First-principles data

Compound  Symmetry  Case  Theory  Remark  Result  observed
SrAg2AlSe4  I222  -  PBEsol  -  electronic DOS in a window of about ±0.2 eV centered on the Fermi energy 0.309 states/eV per atom  -
tetragonal Sr2CuPd3P4  P-4m2  (001) plane strained biaxially by -3%  vdW-DF-C09  doubtful  electronic DOS in a window of about ±0.2 eV centered on the Fermi energy 0.316 states/eV per atom  -
MoSi2-type Ti2Pd  I4/mmm  -  PBEsol  -  electronic DOS in a window of about ±0.2 eV centered on the Fermi energy 0.620 states/eV per atom; average electron speed at the Fermi level 4.239 10⁵ m/s  -
In6GaBi  P4/mmm  +3% biaxial strain in the (100) plane, other dimensions held  optPBE-vdW  -  electronic DOS in a window of about ±0.2 eV centered on the Fermi energy 0.482 states/eV per atom  -
PdCo4Ag  F-43m  -  TPSS  -  electronic DOS in a window of about ±0.2 eV centered on the Fermi energy 1.323 states/eV per atom; spin polarisation of the electronic states near the Fermi level -79.07 %; max. atomic spin moment ms 1.809 μ_B  -
trigonal Hf2NbSe2Te4  P3m1  -  HSE06+D3(BJ)  -  electronic DOS in a window of about ±0.2 eV centered on the Fermi energy 0.254 states/eV per atom  -
trigonal Pt2PdNi3  P3m1  -  r2SCAN+rVV10  -  electronic DOS in a window of about ±0.2 eV centered on the Fermi energy 0.829 states/eV per atom; spin polarisation of the electronic states near the Fermi level -59.51 %; max. atomic spin moment ms 1.112 μ_B  -
RuPt2AgIr4  R-3m  on the lattice of RuPt2AgCu4  GAM  -  electronic DOS in a window of about ±0.2 eV centered on the Fermi energy 1.005 states/eV per atom; spin polarisation of the electronic states near the Fermi level 16.94 %; max. atomic spin moment ms 1.411 μ_B  -
trigonal RePtSe2Te2  P-3m1  -  HSE06  -  electronic DOS in a window of about ±0.2 eV centered on the Fermi energy 0.306 states/eV per atom; spin polarisation of the electronic states near the Fermi level -7.81 %; max. atomic spin moment ms 1.724 μ_B  -
orthorhombic Pt3Au  Cmmm  -  r2SCAN-L  -  electronic DOS in a window of about ±0.2 eV centered on the Fermi energy 1.218 states/eV per atom; average electron speed at the Fermi level 3.755 10⁵ m/s  -
orthorhombic Ti2Ru7  Fmmm  -  PBEsol  -  electronic DOS in a window of about ±0.2 eV centered on the Fermi energy 1.260 states/eV per atom  -
PdNi2B  Cmcm  -0.5% biaxial strain in the (001) plane  PBEsol  -  electronic DOS in a window of about ±0.2 eV centered on the Fermi energy 0.625 states/eV per atom; energy relative to the unstrained structure 0.319 meV atom⁻¹; ⟨σ∥⟩ (tension positive) -1.136 GPa  -
In2STe2  P2/m  -  r2SCAN+D3(BJ)  -  electronic DOS in a window of about ±0.2 eV centered on the Fermi energy 0.304 states/eV per atom  -
rhombohedral Sc2TiInO6  R3  at 6 GPa  r2SCAN  -  electronic DOS in a window of about ±0.2 eV centered on the Fermi energy 0.345 states/eV per atom; spin polarisation of the electronic states near the Fermi level 100 %; max. atomic spin moment ms 0.777 μ_B  -
hexagonal Ca3Au2AgTl3  P-62m  (0001) plane strained biaxially by +1.5%  PBEsol  doubtful  electronic DOS in a window of about ±0.2 eV centered on the Fermi energy 0.554 states/eV per atom; energy relative to the unstrained structure 3.016 meV atom⁻¹  -
rhombohedral HgSnSTe  R3m  -  TM  -  electronic DOS in a window of about ±0.2 eV centered on the Fermi energy 0.261 states/eV per atom  -
YTaGe  P4/nmm  -  BEEF-vdW  doubtful: the average over energy may be far from the value at the Fermi level itself, and can even change the other way  electronic DOS in a window of about ±0.2 eV centered on the Fermi energy 0.976 states/eV per atom  -
orthorhombic Ta3Ti2W3  Immm  -  vdW-DF-cx  -  electronic DOS in a window of about ±0.2 eV centered on the Fermi energy 1.085 states/eV per atom  -
orthorhombic WRu2Pt  Amm2  (001) plane strained biaxially by -2%  mBEEF  -  electronic DOS in a window of about ±0.2 eV centered on the Fermi energy 0.623 states/eV per atom; energy relative to the unstrained structure 20.05 meV atom⁻¹; ⟨σ∥⟩ (tension positive) -11.55 GPa  -
orthorhombic Co2PtCu4  Imm2  -  HSE06  -  electronic DOS in a window of about ±0.2 eV centered on the Fermi energy 0.305 states/eV per atom; spin polarisation of the electronic states near the Fermi level -35.71 %; max. atomic spin moment ms 2.339 μ_B  -
monoclinic Nb2Se3  P21/m  +1.5% [001]/[010] shear strain  MS-PBEl  -  electronic DOS in a window of about ±0.2 eV centered on the Fermi energy 0.467 states/eV per atom  -
hexagonal CrS (chromous sulfide)  P63/mmc  (0001) in-plane biaxial strain of +2.4%, no out-of-plane cell relaxation  PBEsol+SOC  -  electronic DOS in a window of about ±0.2 eV centered on the Fermi energy 0.741 states/eV per atom; max. atomic spin moment ms 2.493 μ_B; largest absolute orbital contribution to an atom's magnetic moment 0.018 μ_B  unstrained CrS (C2/c): ordered moment 3.4 μB (for Cr, 77 K)
TiRhPtCu  Pmmm  at 6 GPa  PBEsol  -  electronic DOS in a window of about ±0.2 eV centered on the Fermi energy 0.203 states/eV per atom; average electron speed at the Fermi level 4.175 10⁵ m/s  -
cubic FeSi2 (iron disilicide)  Fm-3m  (111) plane strained biaxially by +1%  PBEsol  -  electronic DOS in a window of about ±0.2 eV centered on the Fermi energy 0.871 states/eV per atom; average electron speed at the Fermi level 4.022 10⁵ m/s; energy relative to the unstrained structure 1.564 meV atom⁻¹; ⟨σ∥⟩ (tension positive) 2.033 GPa  -